Simulation summary

Mn2Co4SnPb (space group P4/mmm) by GGA-PBEsol -> density of states within about 0.4 eV of the Fermi energy 0.486 states/eV per atom, spin polarization around the Fermi energy 37.66 %, largest atomic spin magnetic moment 3.249 Bohr magnetons, magnetocrystalline anisotropy energy (positive for an easy axis) -0.008 meV atom⁻¹, MAE density (easy axis if positive) -0.097 MJ/m³, orbital part of the moment on the most strongly magnetic element 0.022 Bohr magnetons